| Crystal | Symmetry | System | Functional | Result |
|---|---|---|---|---|
| AlCdPSe | No. 160 | lattice fixed to that of ZnAlPSe | LDA | calculated band gap 1.6 eV |
| Al4InLa2Zn3 | No. 115 | - | PBEsol | ΔE_f -0.4 eV atom⁻¹ |
| As4MoTaW2 | No. 38 | - | PBEsol | N(E) within ~0.2 eV of E_F 0.410 states/eV per atom; Hill shear modulus 117.3 GPa; modulus of elasticity (Hill average) 295.8 GPa; polycrystalline Poisson's ratio ν (Hill average) 0.261; v_L (polycrystal) 5.465 km s⁻¹; polycrystalline transverse sound velocity 3.108 km s⁻¹ |
| ordered CdS0.6Se0.4 | No. 166 | - | WC | calculated band gap 0.0 eV |